DFT results

[r2SCAN with semicore states] amorphous InGaZnO_x (In/Ga/Zn molar ratio 5/1/3), O atom (bonded to 3 In and 1 Zn at 1.99 to 2.27 Å), melt-quench model no. 1, without defects (remark: such values missed their lab check; a learned potential made the glass): quadrupole coupling C_Q of ¹⁷O = -2.33 MHz
[harmonic transition-state theory on RPBE//rev-vdW-DF2] reaction SiI3CH2CHCH2(a) → SiI2CH2CHCH2(a) + I(a) on RhSi(011) in the MnP structure with Si termination (axes b < a < c): log10 of the forward rate constant in s⁻¹ (200 °C) = 0.2, log10 of the forward rate constant in s⁻¹ (300 °C) = 2.4, log10 of the forward rate constant in s⁻¹ (400 °C) = 4.0, log10 of the backward rate constant in s⁻¹ (300 °C, per site at unit coverages) = -6.8, log10 of the reaction probability per collision from the gas (300 °C) = -17.9
[B2GP-PLYP-D3(BJ)//ωB97X-D3(BJ)] gas-phase dissociative electron attachment e⁻ + W(iPr)Cl5 → W(iPr)Cl4 + Cl⁻ (remark: not checked against measurements): thermochemical threshold energy at 0 K = -1.40 eV
[RPBE//r2SCAN+rVV10] β-Si3N4(0001) with 6.0 NH2 and 6.0 NH per nm², after replacing 0.7 NH2 per nm² by F, 1.50 nm² cell: shift of the vacuum level from the unmodified surface (against the potential deep in the slab) = 0.17 eV
[GGA-PBEsol] Al(111) with one in four surface atoms substituted by Zn (remark: the added element's arrangement is assumed): work function = 4.04 eV
[r²SCAN] hexagonal C1 Si1 (#186), 4H, relaxed (pure) shear in the (10-10)[-12-10] system: shear modulus (at small strain) = 210 GPa
[r2SCAN+rVV10 on rescaled r2SCAN geometries] cubic Al2 Pt1 (#225), C bound to the Pt vacancy, 8 Al around C, vacancy creation plus C insertion, diamond and elemental Pt reservoirs (remark: not checked against measurements): solution energy (without zero-point energy) = 3.78 eV
[HSE] InGaZnO4 (IGZO) (P2/m), Tc-on-Ga substitution, Ga and Zn ordered in rows, charge +3, spin 1/2, about Cs symmetry, nucleus: Ga with 4 O at 1.84 to 1.91 Å, 3.3 Å from the atom with the most spin (remark: the isotropic part lacks core polarization): principal ⁶⁹Ga hyperfine value (smallest in size) = 26.8 MHz, principal ⁶⁹Ga hyperfine value (middle in size) = 27.4 MHz, principal ⁶⁹Ga hyperfine value (largest in size) = 34.5 MHz
[PBEsol on r2SCAN geometries] cubic Al3 Sc1 (#221), substitutional Fe on the Al sublattice at an anti-phase boundary on (111), fault vector 1/2[1-10] (remark: not checked against measurements): segregation energy (on the site nearest the fault plane, negative if bound) = 0.201 eV, segregation energy (on the lowest site near the fault, negative if bound) = -0.174 eV
[rev-vdW-DF2] CO2(a) → CO(a) + O(a) on the Rh(211) facet (remark: this method missed its lab check): activation barrier from the adsorbed reactant = 0.61 eV, energy of the transition state relative to the gas-phase reactant = -0.08 eV
[transition-state theory on r2SCAN+rVV10] a-SiC:H with 42 at.% H (modeled as Si40C44H60), one CO molecule, at the bottleneck of one simulation cell, in a ring of 12 Si and 12 C, centered 1.31 Å from the nearest atom of the unperturbed glass, shortest contact C–H 2.06 Å (remark: not checked against measurements; the glass is a bond-switching model; for the intact gas, which may also react with the glass; uncertain by an order of magnitude or more; a real film may be far more permeable): log10 of the permeability in mol/(m s Pa) (that cell's, dilute gas, 25 °C) = -48.5, log10 of the permeability in mol/(m s Pa) (that cell's, dilute gas, 200 °C) = -36.4, log10 of the permeability in mol/(m s Pa) (that cell's, dilute gas, 400 °C) = -30.2
[PBE0-D3(BJ)/SMD//B3LYP-D4] SiF2-Si bond hydrolysis on model Si(100) (edge of a Si10 cage, H caps, water as reactant and solvent), pure water, 3 explicit water molecules added, via the associative pathway (remark: this method missed its lab check): Gibbs energy barrier at 25 °C (largest rise from the reactants or any minimum reached first) = 56.6 kJ/mol, log10 of the Eyring rate per bond in s⁻¹ (25 °C, in pure water) = 2.9
[HSE06 on r2SCAN geometries] SiGe (F-43m) at a substitutional Bi doping level of 3.7×10²⁰ cm⁻³ (Ge-site dopant fraction x = 1.56%), periodically doped ordered alloy, neutral impurities, r2SCAN cell parameters from before doping, excluding SOC (remark: not checked against measurements): Fermi level above the conduction band edge (undoped host with as many electrons in jellium) = 0.156 eV
[r²SCAN] S substituting for Al at the Σ5 (310)[001] symmetric tilt grain boundary in RuAl with the CsCl structure, Al-site substitution, d = 2.6 Å from the GB plane, GB area per solute 0.84 nm² (remark: not checked against measurements): segregation energy from a substitutional site in bulk RuAl (negative if bound) = 0.28 eV
[a mean-field microkinetic model on optB88-vdW//rev-vdW-DF2 (worse than guessing on published processes)] thermal RuSi ALD with Ru3(CO)12 in the first half-cycle and Si2H6 in the second on the Ru/Si-terminated RuSi(110) substrate (CsCl structure type), doses: 10 Pa for 2 s then 100 Pa for 10 s, with 5 s purges (remark: this model missed its lab check; growth from the precursor alone may be false; the model has no sink for the precursor's carbon, so any that stays limits growth; unlimited, CVD-like growth from an endless supply of gas, off the film's composition, with solid C favoured): net Ru growth per cycle (200 °C) = 650 atoms/nm², net Si growth per cycle (200 °C) = 970 atoms/nm², net Ru growth per cycle (400 °C) = 140000 atoms/nm², net Si growth per cycle (400 °C) = 210000 atoms/nm²
[LC-ωPBE] a regular Si-O bond near the interface of amorphous HfO2 on amorphous SiO2, 1.3 Å into the amorphous SiO2 from interface 1, total charge 0, reaction: Si-O + a free H atom → Si• + H-O (remark: one path at one site in one model; the bonds that change differ from those named; an end point may not be fully relaxed; not checked against measurements): energy of the initial state relative to the neutral site alone and a free H atom = 0.14 eV
[r²SCAN] amorphous InGaZnO_x (In/Ga/Zn molar ratio 3/1/1), Ga atom (with a share of the trapped electrons; neighbours O at 1.78, 1.92 and 2.02 Å; nearest metal Ga at 2.34 Å; 3.4 Å from the defect) at interstitial H (charge -1; as a hydroxyl; nearest metals Ga at 2.5 Å, In at 2.7 Å, In at 3.0 Å, In at 3.0 Å and In at 3.3 Å) (remark: not checked against measurements; a learned potential made the glass; it may ionize in a larger cell; metals trap two of the electrons, and in HSE06 such forms are almost never as stable as charge +1; includes a lasting rearrangement of the glass; without the cell's charged background, about 0.2 eV higher per unit of positive charge; with the core hole its sign may differ): initial-state Ga 1s binding-energy shift (relative to its element's mean in the defect-free film) = -0.26 eV, initial-state Ga 1s binding-energy shift (relative to the same atom without the defect) = -0.78 eV
[HSE] beta-Ga2O3, Li_i-C_O complex, minimum-energy configuration at every charge state (remark: not checked against measurements): change in formation energy at a hydrostatic volume change of -1.5% (charge -1, Fermi level at the valence band top) = 254 meV, change in formation energy at a hydrostatic volume change of +1.5% (charge -1, Fermi level at the valence band top) = -248 meV, change in formation energy at -2% biaxial strain in the (001) plane (charge -1, Fermi level at the valence band top) = 563 meV, change in formation energy at +2% biaxial strain in the (001) plane (charge -1, Fermi level at the valence band top) = -622 meV, change in formation energy at -1% strain under uniaxial stress along [100] (charge -1, Fermi level at the valence band top) = 147 meV, change in formation energy at +1% strain under uniaxial stress along [100] (charge -1, Fermi level at the valence band top) = -148 meV
[GGA-PBEsol] Pca2₁ Hf0.5Zr0.5O2 with 12.5% Gd on cation sites, compensated by vacancies on 3.12% of O sites, film orientation (111), biaxial strain +2%, alloy model: one Hf14Zr14Gd4O62 SQS, domain state: single, tensor axes: 1 = long axis, 3 = P direction from the fluorite reference (remark: not checked against measurements; the polar phase is strongly distorted): elastic constant C11 = 264 GPa, elastic constant C22 = 349 GPa, elastic constant C33 = 355 GPa, elastic constant C23 = 118 GPa, elastic constant C13 = 84 GPa, elastic constant C12 = 105 GPa
[r²SCAN] Pca2₁ Hf0.5Zr0.5O2 with 6.25% Ca on cation sites, compensated by vacancies on 3.12% of O sites, fully relaxed, one Hf15Zr15Ca2O62 SQS, uniform switching through the tetragonal P4_2/nmc structure (remark: not checked against measurements; the tetragonal structure is distorted): switching barrier = 46.5 meV per formula unit, energy of the reversed state relative to the start, with the dopants left in place = 38.5 meV per formula unit, spontaneous polarization (half the charge switched along c) = 42.2 μC/cm²
[ωB97M-V//ωB97X-D3(BJ)] gas-phase reaction TaF(NH2)⁻ → TaF⁻ + NH2 (remark: not checked against measurements; a ground state's spin is unsure): dissociation energy at 0 K = 4.64 eV
[r2SCAN+rVV10] epitaxial Ag strained to the in-plane lattice of Al(111), 2-ML overlayer: work function = 4.65 eV, shortest distance from the first layer to substrate Al = 2.77 Å, magnitude of the top layer's Hirshfeld spin moment per atom = 0.00 μB, top layer's d-band centre relative to the Fermi level = -4.47 eV
[scalar-relativistic PBE0] B + N system (two neutral atoms in free space), lowest-energy state found, zero impact parameter, as a function of c.m. collision energy (remark: not checked against measurements): distance of closest approach (at 1 eV) = 0.974 Å, distance of closest approach (at 3 eV) = 0.938 Å, distance of closest approach (at 10 eV) = 0.853 Å, distance of closest approach (at 30 eV) = 0.723 Å, distance of closest approach (at 100 eV) = 0.520 Å, distance of closest approach (at 300 eV) = 0.3308 Å
[CCSD(T)//ωB97X-D3(BJ)] ion-pair production in the gas phase (e + SbO2F → SbO2⁺ + F⁻ + e) (remark: not checked against measurements; a ground state's spin is unsure): thermochemical threshold energy at 0 K = 10.79 eV
[PBEsol on HSE06 geometries] SiO2/Si(001), Si dangling bond (backed by three O) with added F (charge 0; 2.9 Å into the amorphous SiO2 from the interface; nearest its centre are F at 0.8 Å, Si at 0.8 Å and O at 2.0 Å) in a stack (remark: atoms' shifts narrowly missed their lab check; one small model of the interface): initial-state Si 2p binding-energy shift caused by the defect (one atom 3.6 Å from the defect's centre) = 0.04 eV, initial-state O 1s binding-energy shift caused by the defect (mean over 3 atoms 3.6 Å from the defect's centre, the lower in value of 2 sorts there) = -0.01 eV, initial-state O 1s binding-energy shift caused by the defect (one atom 3.6 Å from the defect's centre, the higher in value of 2 sorts there) = 0.04 eV, initial-state Si 2p binding-energy shift caused by the defect (one atom 3.8 Å from the defect's centre) = 0.01 eV, initial-state O 1s binding-energy shift caused by the defect (one atom 3.9 Å from the defect's centre) = -0.08 eV, initial-state O 1s binding-energy shift caused by the defect (one atom 4.1 Å from the defect's centre) = 0.09 eV
[B2GP-PLYP-D3(BJ)//ωB97X-D3(BJ)] reaction OsOF2(g) + e⁻ → OsF2⁺(g) + O(g) + 2e⁻ (remark: not checked against measurements): thermochemical threshold energy at 0 K = 15.76 eV
[HSE06-D3(BJ)//r2SCAN+rVV10] OH-terminated amorphous HfO2 (6.7 OH nm⁻²), reaction C2H2N3* + H* → triazole at a full inhibitor layer of 1,2,4-triazole (bound by triazole + OH* → C2H2N3* + H2O; 4.2 per nm²), 1.19 nm² surface unit cell (remark: r2SCAN+rVV10 missed its lab check on layers' densities and losses; one patch of a glass that a learned potential made; other bonds change too): activation barrier = 1.13 eV, reaction energy (to the adsorbed products) = 0.28 eV, reaction energy (to the separated products) = 1.89 eV, desorption energy of the gaseous product = 1.60 eV
[r²SCAN] amorphous InGaZnO_x (In/Ga/Zn molar ratio 10/1/1), In atom (bonded to 5 O; 3.18 Å from the defect) at interstitial H (charge +1; as a hydroxyl; nearest metals In at 2.5 Å, In at 2.6 Å, In at 2.8 Å, In at 2.9 Å and In at 2.9 Å) (remark: such values missed their lab check, which had only other elements; a learned potential made the glass; the structure isn't a minimum in HSE06; includes a lasting rearrangement of the glass): quadrupole coupling C_Q of ¹¹⁵In = 122 MHz, field-gradient asymmetry η = 0.35
[r²SCAN] amorphous InGaZnO_x (In/Ga/Zn molar ratio 3/1/2), O atom (bonded to 2 In, 1 Ga and 1 Zn; to 1 In, 1 Ga and 1 Zn without the defect; 3.13 Å from the defect) at an O vacancy (charge +2; the missing O was bonded to 4 In; nearest metals In at 2.0 Å, In at 2.3 Å, In at 2.4 Å, In at 2.4 Å and Ga at 3.3 Å) (remark: not checked against measurements; a learned potential made the glass; includes a lasting rearrangement of the glass; without the cell's charged background, about 0.2 eV higher per unit of positive charge; with the core hole its sign may differ): initial-state O 1s binding-energy shift (relative to its element's mean in the defect-free film) = 0.19 eV, initial-state O 1s binding-energy shift (relative to the same atom without the defect) = 0.34 eV
[B3LYP-D4/C-PCM] the second transition state in the aqueous oxidation of the Si-Si bond of SiF-Si under the dimer of a nine-atom cage cut from Si(100) and capped with H (a cluster model of silicon) by HO2⁻, 3 further explicit waters, etchant at 1 mol/L, multistep oxidation; at this point: Si-O forms, Si-Si breaks and O-O breaks: Si-Si distance (bond to the leaving group) = 2.503 Å, magnitude of the imaginary frequency = 390 cm-1
[rev-vdW-DF2//r2SCAN+rVV10] Cu2O(100) surface bearing 5.6 bridging OH groups per nm², representing the native oxide of copper, reaction Ru(tmm)(CO)3 → Ru(tmm)(CO)2* + CO (Ru(tmm)(CO)3 = tricarbonyl(trimethylenemethane)ruthenium) at a full inhibitor layer of aniline (bound by aniline + OH* → C6H6N* + H2O; 4.2 per nm²), 1.43 nm² surface unit cell (remark: not checked against measurements; from a constrained structure, not a true saddle): transition-state energy (relative to the separated reactants) = 3.93 eV, activation barrier (from the adsorbed state) = 4.36 eV, shift of the transition-state energy by the inhibitor (inhibited less uninhibited surface, each at its best site) = 3.01 eV
[rev-vdW-DF2//r2SCAN+rVV10] otherwise H-covered Si(110), reaction GeH3* + H* → GeH2* + H2(g) (elimination from an adsorbed fragment; the group's H leaves with the other site's H) at two bonded surface atoms (Si-GeH3 and Si-H), 1.25 nm² cell (remark: not checked against measurements): reaction energy (to the separated products, at the best site found) = 1.45 eV